Simulation summary

IrRuCu2Al4 (Cmm2) by PET-OMat-S (machine-learned potential) (remark: without LO-TO splitting) => ω_max(Γ) 488 cm^-1
Pd2SrBaAs2 (P-3m1) by MACE-MPA-0 (machine-learned potential) (remark: without LO-TO splitting) => ω_max(Γ) 157 cm^-1